Computed values

## D022 Al$_{3}$Nb (space group No. 139)
DFT (PBEsol) results
elastic Debye temperature: 642.2 K

## cubic Li$_{8}$SeO$_{3}$ (space group No. 221)
DFT (PBEsol) results
elastic Debye temperature: 578.8 K